First-principles data

According to r2SCAN, wurtzite AlN with Mg on 8.33% of the cation sites and Ta on 4.17% of the cation sites (stress-free, one quasi-random Al42Mg4Ta2N48 cell, single domain) (remark: not checked against measurements) has a piezoelectric constant e33 of 1.65 C/m², a piezoelectric constant e31 of -0.58 C/m², a piezoelectric constant e15 of -0.28 C/m² and a piezoelectric constant e31,f of a clamped film of -1.13 C/m².
According to r2SCAN, molybdenum disilicide (MoSi$_{2}$) in I4/mmm (C11b structure, equibiaxial tension in the (001) plane, out-of-plane stress relaxed) has a lowest phonon frequency (over a small supercell's wavevectors without the translations, negative if imaginary, at 12% biaxial strain) of 0.89 THz.
According to transition-state theory on RPBE//r2SCAN+rVV10, the reaction BCl3(g) → BCl2* + Cl* (dissociative adsorption) at the two atoms of one dimer (bare Si and bare Si) on otherwise Cl-covered Si(001)-2×1 (2.36 nm² cell) (remark: r2SCAN+rVV10 missed its lab check on barriers; a barrierless path may exist) has a log10 of the rate of crossing the barrier in s⁻¹ (from the gas at 1 Torr, per free site, 400 °C) of -3.7, a log10 of the rate of crossing the barrier in s⁻¹ (from the gas at 1 Torr, per free site, 600 °C) of -2.4, a log10 of the rate of crossing the barrier in s⁻¹ (from the gas at 1 Torr, per free site, 800 °C) of -1.5 and a log10 of the rate of crossing the barrier in s⁻¹ (from the gas at 1 Torr, per free site, 1000 °C) of -0.8.
At the RPBE//rev-vdW-DF2 level, the reaction acac* + HI* → Hacac* + I* on Ru(0001) (Hacac: acetylacetone (enol), acac: acetylacetonate) (remark: a lower minimum lies just before the saddle) shows an activation barrier from the separately adsorbed reactants of 0.11 eV.
At the PBE0-D3(BJ) level, the gas-phase reaction GeH3F → GeH3 + F shows a Ge-F distance to the leaving ligand in the reactant of 1.739 Å, a total Wiberg-Mayer bond order to the leaving ligand of 0.66, a relaxed force constant of the bond that breaks of 424 N/m, a Bader charge on the leaving ligand in the reactant of -0.73 e and an electronic dissociation energy to unrelaxed fragments of 517 kJ/mol.
According to harmonic transition-state theory on RPBE//rev-vdW-DF2, the reaction Ti(CH3)2Cl2* + H* → Ti(CH3)Cl2* + CH4* on Al-terminated γ-TiAl(110) (remark: may include the slab's own magnetism) has a log10 of the backward rate constant in s⁻¹ (300 °C, per site at unit coverages) of -4.3.
According to DD-PBE0 on HSE06 geometries, the Ti interstitial (Ti$_{i}$) in wurtzite gallium nitride in P6$_{3}$mc (charge +2, spin 1, about C3v symmetry, nucleus: Ga with 4 N at 1.90 to 2.03 Å and 1 Ti at 2.65 Å, 2.65 Å from the atom with the most spin, mean of 3 alike) (remark: the sign means little, as η is near 1) has a quadrupole coupling eQVzz/h of ⁶⁹Ga of 27.9 MHz.
At the HSE06 level, Si-site Ta (Ta$_{Si}$) in beta-silicon nitride (charge 0, spin 1/2, about Cs symmetry, nucleus: Ta with 5 N at 1.94 to 2.73 Å, part of the defect and with the most spin) (remark: transition-metal guests' couplings missed their lab check; much of the isotropic part may be the PAW potential's error; the PAW potential made test molecules' isotropic parts too large; the orbital term is left out, and may be large; the isotropic part lacks core polarization; in a test radical the isotropic part was over 25% off the all-electron value) shows a principal ¹⁸¹Ta hyperfine value (smallest in size) of -124 MHz, a principal ¹⁸¹Ta hyperfine value (middle in size) of -288 MHz and a principal ¹⁸¹Ta hyperfine value (largest in size) of -332 MHz.
At the r2SCAN on r2SCAN+rVV10 geometries level, an S atom (in SH; bonded to H, and to 2 Zn of the surface) of reacted H2S (split into SH (on Zn) and H (on O)) on clean a-InGaZnO$_{4}$ slab (surface coverage 0.86 nm⁻²) (remark: one small patch, and a learned potential made the glass; other products may be lower) shows a Bader charge of S (ground state) of -0.38 e, a Bader charge of S (with the core hole, counting its charge) of -0.28 e and an adsorbate's gain of Bader electrons with the core hole (which overstates the charge transfer) of 0.39.
According to HSE06, V_O with NH added, near the amorphous SiO$_{2}$/amorphous InGaZnO$_{4}$ interface (d$_{int}$ = 3.3 Å (in a-InGaZnO$_{4}$, from interface #1)) (remark: one site in one model; the passivant doesn't stay bonded at the defect; this method missed its lab check) has an isotropic N-14 hyperfine coupling of the atom with the most spin (charge state +3) of 38.3 MHz.
At the RPBE//r2SCAN+rVV10 level, the removal of one surface atom as Ir(g) on initially bare Ir(111), after adsorbing 7.9 N per nm² (0.76 nm² cell) (remark: not checked against measurements; an upper bound) shows a removal energy (at the easiest site found, with any ligands taken from the surface) of 7.18 eV.
According to LAK + Boltzmann transport with a constant relaxation time, La1 Zn5 in P6/mmm (geometry optimized at the r²SCAN level) (remark: the same calculation in r2SCAN missed its lab check on Hall coefficients for a constant mean free path) has an ordinary weak-field Hall coefficient at 295 K (negative if electron-like) (field along a) of 4.22 ×10⁻¹⁰ m³/C, an ordinary weak-field Hall coefficient at 295 K (negative if electron-like) (field along c) of 10.0 ×10⁻¹⁰ m³/C and an ordinary weak-field Hall coefficient at 295 K (negative if electron-like) (averaged over directions) of 6.15 ×10⁻¹⁰ m³/C.
According to BEEF-vdW on rev-vdW-DF2 geometries, an ordered monolayer of the thiol C12H10S (R-SH → RS* + H*, R = biphenyl-4-yl, H* on a surface anion) on unmodified Cu$_{2}$O (111) surface (remark: not checked against measurements; a non-stoichiometric surface may be more stable; a small difference, which magnifies errors; at one density or more, the molecules pull a cation off the surface, and may etch it; at one density or more, includes a rearrangement of the surface) has a reaction energy per added molecule (on going from 3.23 to 4.84 per nm², negative if favourable) of -0.7 eV.
At the r2SCAN-D4//ωB97X-D3(BJ) level, the gas-phase dissociative electron attachment e⁻ + CF3OH → CF2OH + F⁻ (parent molecule: trifluoromethanol) (remark: not checked against measurements) shows a thermochemical threshold energy at 0 K of 2.02 eV.
According to r2SCAN+rVV10, the reaction Si-C + NH3 → Si-NH2 + H-C of one molecule with one Si-C bond in Si$_{36}$N$_{22}$C$_{28}$H$_{54}$ model of a-SiCN:H at 39 at% H (at a representative 1.85 Å Si–C bond, attacked Si coordinated by 1 H, 1 N and 2 C, leaving C by 1 H and 3 Si at 106°, 110° and 116° to the bond) (remark: the glass is a bond-switching model; other bonds change too) has a zero-point correction to the transition-state energy (relative to the free gas and the empty glass) of -0.04 eV.
According to PBEsol, the solute Ag on the (110) surface of Mo in Im-3m (unreconstructed, with the step along [1-11], on the vicinal (5 4 -1) surface with terraces 11.5 Å wide, one Ag per 8.1 Å of step, relative to Ag in place of a top-layer Mo atom in the terrace's middle) (remark: not checked against measurements) has a site energy (in place of a step-edge Mo atom) of -0.34 eV, a site energy (in place of a top-layer Mo atom at the step's foot) of 0.83 eV, a site energy (attached to the step as an adatom, with the extra Mo atom at the bulk's energy) of -0.49 eV and a site energy (as an adatom on the terrace, with the extra Mo atom at the bulk's energy) of -0.04 eV.